* gaseous PO(OMe), name: methoxooxophosphorus: ωB97M-V//ωB97X-D3(BJ) (remark: not checked against measurements) vertical ionisation energy (VIE) 10.82 eV, AIE 10.52 eV, electron affinity E(optimized neutral) − E(optimized anion) 0.20 eV, VDE of the anion 0.65 eV
* Pb2ZrTiO6 [R3m], As on Ti's site: r²SCAN r_min(As–O), charge state q = +1 1.83 Å, As displacement from the ideal lattice site, charge state +1 0.10 Å, r_min(As–O), charge state q = -1 1.84 Å, As displacement from the ideal lattice site, charge state -1 0.29 Å
* amorphous indium gallium zinc oxide with an atomic ratio of In:Ga:Zn = 1:3:6, O atom (neighbours Zn at 1.88 Å (which has 5 O), Ga at 1.89 Å (4 O), Zn at 1.92 Å (4 O); 2.42 Å from the defect) at interstitial H (charge -1; as H on metal; nearest metals Ga at 1.6 Å, Zn at 1.9 Å, Ga at 2.5 Å, Zn at 3.2 Å and Zn at 3.5 Å): LAK ΔSCF on r2SCAN geometries (remark: not checked against measurements; a learned potential made the glass; usually not the lowest form at this charge; without the cell's charged background, about 0.2 eV higher per unit of positive charge) EB(O 1s) − ⟨EB(O 1s, defect-free film)⟩ -0.90 eV
* zinc-blende AlAs [F-43m], P on Al's site, charge +2: PBEsol interatomic separation r(P-As) for the 4 As atoms closest to P 2.39 Å, harmonic phosphorus–arsenic stretch constant for the 4 closest arsenic atoms 4.9 eV/Å²
* reaction Fe(C4H6)(CO)2(g) → Fe(C4H6)(CO)(g) + CO(g), ligand: butadiene: PBE0-D3(BJ)//ωB97X-D3(BJ) (remark: not checked against measurements; a ground state's spin is unsure) bond dissociation energy (BDE) at 0 K 1.21 eV
* bare tetragonal SrTiO3(001), TiO2-ended, etch step HF(g) → F (on 1 Ti) + H (on 1 O) (HF splitting its H-F bond, starting over Ti and O), 1.21 nm² cell: r2SCAN+rVV10 (remark: not checked against measurements) E(product) − E(separated reactants) -2.02 eV
* 4H-SiC [P63mc], P-O pair (P_Si–O_C), lowest-energy configuration for each charge state: HSE06 (remark: the pair may not be bound; not checked against measurements) formation energy change ΔE_form at the VBM for defect charge +3 and a -1.5% hydrostatic change in cell volume -30 meV, formation energy change ΔE_form at the VBM for defect charge +3 and a +1.5% hydrostatic change in cell volume 27 meV, E_form(ε_biax = -2%) − E_form(ε_biax = 0), (001) plane, q = +3, EF = EV 231 meV, E_form(ε_biax = +2%) − E_form(ε_biax = 0), (001) plane, q = +3, EF = EV 205 meV, E_form(ε = -1%) − E_form(ε = 0), uniaxial σ ∥ [100], q = +3, EF = EV, lowest-energy orientation 145 meV, E_form(ε = +1%) − E_form(ε = 0), uniaxial σ ∥ [100], q = +3, EF = EV, lowest-energy orientation 64 meV
* hydrogenated amorphous carbon (a-C:H, 36 at.% H, C96H54 cell), one Ne atom, diffusion bottleneck in a single cell, its center 1.89 Å from the closest atom of the guest-free glass, closest contact d(Ne–H) = 1.99 Å: r2SCAN+rVV10 (remark: not checked against measurements; the glass is a bond-switching model) permeation barrier (highest point on the lowest-barrier path through the glass, relative to the free gas) 0.40 eV, diffusion barrier (highest point on the lowest-barrier path through the glass, relative to the lowest-energy site) 0.56 eV, zero-point energy correction to the permeation barrier 0.03 eV
* amorphous In-Ga-Zn oxide (In:Ga:Zn = 3:1:2), O atom (bonded to 2 In and 2 Zn; 3.61 Å from the defect) at an O vacancy (charge +2; the missing O was bonded to 2 In and 2 Zn; nearest metals Zn at 1.9 Å, In at 2.2 Å, In at 2.3 Å, Zn at 2.5 Å and In at 3.6 Å): r²SCAN (remark: not checked against measurements; a learned potential made the glass; without the cell's charged background, about 0.2 eV higher per unit of positive charge; with the core hole its sign may differ) initial-state O 1s core-level binding energy shift relative to the O average in the defect-free film -0.10 eV, initial-state contribution to the O 1s binding energy shift, referenced to the same atom with no defect present -0.01 eV
* otherwise H-passivated Ge(110) surface, reaction SiH2CH3* → SiH* + CH4(g) (elimination from an adsorbed fragment; the group's CH3 leaves with one of its own H atoms) at two bonded surface atoms (Ge-SiH2CH3 and Ge-H), in-plane supercell area 1.36 nm²: r2SCAN+rVV10 d(C–H) at the TS (bond formed) 1.52 Å, R(Si-C) in the transition-state geometry, bond broken 2.28 Å, R(Si-H) in the transition-state geometry, bond broken 1.52 Å, lower bound on the imaginary mode frequency at the first-order saddle point 1176 cm⁻¹
* aqueous [CrCl3(OH)(H2O)2]⁻, octahedral, quartet: B3LYP-D4/C-PCM with no outer waters length of the shortest Cr–Cl bond 2.338 Å, maximum Cr–Cl bond length 2.391 Å, bond length R(Cr–OH) 1.890 Å, minimum Cr–O(H2O) bond distance 2.108 Å, largest Cr–Ow bond distance 2.141 Å
* the (221)[1-10] symmetric tilt grain boundary in rutile SnO2: r²SCAN (remark: not checked against measurements; the cut leaves faces that lie above the crystal's plain ones) work of separation, W_sep 2.18 J m-2
* w-GaN:Y with Y at 16.7% of cation sites, (0001) film with εxx = εyy = +1% in the film plane, one Ga40Y8N48 SQS supercell, all dipoles reversed together via the layered hexagonal structure: r²SCAN (remark: not checked against measurements) ferroelectric switching energy barrier 400.0 meV per formula unit, energy of the polarization-reversed state with respect to the starting state, for a fixed dopant arrangement 1.8 meV per formula unit
* loss of one H atom from adsorbed CH2C(O)CHC(CH)O to the Co(0001) surface, leaving CH2C(O)CHC(C)O* and H*: harmonic transition-state theory on RPBE//rev-vdW-DF2 200 °C forward rate constant, log10(k/s⁻¹) 6.7, 300 °C forward rate constant, log10(k/s⁻¹) 7.9, 400 °C forward rate constant, log10(k/s⁻¹) 8.7, log10 of the reverse rate constant in s⁻¹ at 300 °C, per site at unit coverages 8.5
* dissociation of adsorbed cyclo[C(CH2CH3)(SiI3)CHCHCHCH] into adsorbed EtCp and SiI3 on the Ni-terminated δ-Ni2Si(100) surface (lattice parameters b < a < c): RPBE//rev-vdW-DF2 (remark: the path may rise further; only an estimate, as no saddle converged; further bonds break past the saddle) forward barrier Ea,fwd, referenced to the adsorbed reactant 0.61 eV, ETS relative to the gas-phase reactant 0.24 eV
* elementary step MoO2(C2H5)Br* + H* → MoO2Br* + C2H6* on Mo(110): harmonic transition-state theory on r2SCAN+rVV10//rev-vdW-DF2 (remark: the same calculation in rev-vdW-DF2 missed its lab check on barriers; the saddle is only one stage's, and another may be higher; DFT didn't follow the whole path) base-10 logarithm of the per-site forward rate constant in s⁻¹ at 200 °C and unit coverages -3.0, base-10 logarithm of the per-site forward rate constant in s⁻¹ at 300 °C and unit coverages -0.1, base-10 logarithm of the per-site forward rate constant in s⁻¹ at 400 °C and unit coverages 1.9, log10 of the reverse rate constant in s⁻¹ at 300 °C, per site at unit coverages 4.4
* a-InGaZnO4 (low density, 4.75 g/cc), O atom (bonded to 2 Ga and 1 Zn; 2.39 Å from the defect) at an O vacancy (charge +2; the missing O was bonded to 1 In and 2 Ga; nearest metals Ga at 1.9 Å, Ga at 2.0 Å, In at 2.4 Å, Ga at 3.3 Å and Ga at 3.5 Å): r²SCAN (remark: not checked against measurements; a learned potential made the glass; without the cell's charged background, about 0.2 eV higher per unit of positive charge; with the core hole its sign may differ) initial-state O 1s core-level binding energy shift relative to the O average in the defect-free film 0.29 eV, initial-state contribution to the O 1s binding energy shift, referenced to the same atom with no defect present 0.68 eV
* gaseous ZnMe(nPr), name: methyl(propyl)zinc: PBE0-D3(BJ)//ωB97X-D3(BJ) vertical ionisation energy (VIE) 8.70 eV
* the gas-phase ion-pair formation e⁻ + BCl(OH) → BCl⁺ + OH⁻ + e⁻: CCSD(T)//ωB97X-D3(BJ) (remark: not checked against measurements) thermochemical threshold at 0 K 12.69 eV
* layered Ruddlesden-Popper perovskite Ba3Hf2O7, stress-free, space group I4/mmm, the ideal Ruddlesden-Popper cell's axes a ≤ b, single domain at 0 K and fixed strain: LDA (remark: not checked against measurements) effective k value along b over ±1 MV/cm 39.7, ΔPb from 0 to 1 MV/cm (E ∥ b) 3.43 μC/cm2, energy stored per unit volume in a 1 MV/cm field parallel to b 1.71 J/cm³
* β-Si3N4 [P63/m], interstitial Rh, net spin 1 μB at charge -2 and 0 μB at charge -3: HSE06 (remark: one charge is never the lowest (negative U); the same atoms are lower as another defect) mass-weighted displacement ΔQ between charge states -2 and -3 1.65 amu^½ Å, ΔR_max between charge states -2 and -3 0.22 Å
* ordered Sc0.125Al0.875N [Cm], Re dopant on a Sc site (Re_Sc), ordered alloy: r2SCAN with HSE06 band edges (remark: spin-orbit coupling matters here, and is left out; less sure for a partly filled d or f shell; an unsure finite-size correction; the host's gap may be too narrow) trap level Et − Ev (3+/2+) 0.99 eV, trap depth Ec − Et (3+/2+) 4.35 eV
* TiN [Fm-3m], sheared along [1-10] on (110), cell otherwise free to relax: r²SCAN lowest phonon frequency at 10.5% shear strain (small-supercell wavevectors, translational modes excluded, negative if imaginary) 1.99 THz
* silylation channel of the gas-phase AlH(CH3)2 + SiH2Cl2 reaction leading to AlH(SiHCl2)(CH3) + CH4: CCSD(T)//ωB97X-D3(BJ) (remark: not checked against measurements) Δ‡H at 298 K (singlet PES, referenced to separated reactants) 133.2 kJ/mol
* Al [Fm-3m], Mn_Al + H_i defect complex, 1.70 Å pair in a 108-site cell, 4 host atoms common to both first shells, H–Al coordination number 5: r²SCAN closest H-Al contact 2.03 Å
* monoclinic HfO2 [P21/c], vacancy-Nb pair (V_O–Nb_Hf), O site with 4 Hf ligands, mean bond length 2.20 Å, net spin moment 1 μB when the charge is 0 and 2 μB when it is -1: r²SCAN (remark: this method missed its lab check) acceptor ionization energy (0/1−) 3.85 eV, trap depth Ec − Et (0/1−) 0.73 eV
* SiFN(CH3)2(a) → SiN(CH3)2(a) + F(a) on the Si-terminated (10-12) face of TaSi2: optB88-vdW//rev-vdW-DF2 (remark: not checked against measurements) energy change of the surface reaction, each species adsorbed on its own 0.22 eV
* reaction AlH3(N(CH3)3)* → AlH2(N(CH3)3)* + H* on Al-terminated RuAl(100) precovered with 22.3 Ru per nm², slab cell with a surface area of 1.07 nm²: harmonic transition-state theory on optB88-vdW//rev-vdW-DF2 (remark: the same calculation in rev-vdW-DF2 missed its lab check on clean surfaces' barriers; a bond is so stretched that an adsorbate may be little more than its pieces; the program warned about an electronic state; a pose with a barely broken bond is lower; an adsorbed state may be short-lived; it may split as it lands; the layer is metastable; may be too fast, as any rise to the separated fragments isn't counted) 200 °C forward rate constant, log10(k/s⁻¹) 12.1, 300 °C forward rate constant, log10(k/s⁻¹) 12.3, 400 °C forward rate constant, log10(k/s⁻¹) 12.5
* VSi2 [P6222], Cl dopant on a Si site (Cl_Si): LAK + defect scattering theory (remark: not checked against measurements; only the initial slope, as a whole at.% may add far less) isotropic average of the dilute-limit defect resistivity per at.% 44.2 μΩ cm per at.%
* gaseous MoCl4F: ωB97M-V//ωB97X-D3(BJ) ground-state spin multiplicity 2
* clean NiSi(010) surface (indexed in Pnma with b as the shortest axis), Cl atom (bonded to B, and to Ni of the surface) of intact adsorbed BCl3, θ = 0.89 nm⁻²: r2SCAN ΔSCF on r2SCAN+rVV10 geometries (remark: its lab check passed, but had no case like this; the thin slab distorts; the surface is metastable, as it has a lower form; at best metastable, as a reacted form is lower) BE(Cl 2p3/2) relative to the Fermi edge with single-line experimental calibration 199.23 eV
* gaseous WCl2Br⁺, triplet, cation of: bromodichlorotungsten: B2GP-PLYP-D3(BJ)//ωB97X-D3(BJ) (remark: the singlet is spin-contaminated, so the true gap may differ much; a ground state's spin is unsure) electronic energy of the singlet state with respect to the triplet state 0.07 eV